DFT results

Calculations on the reaction MoOF4 → MoOF3* + F* on bare Ru(0001) (1.01 nm² cell) with r2SCAN+rVV10 yield a partial charge of the reacting Ru atom at the transition state from Bader analysis of 0.28 e, a partial charge of the reacting Mo atom at the transition state from Bader analysis of 2.19 e and a partial charge of the reacting F atom at the transition state from Bader analysis of -0.67 e.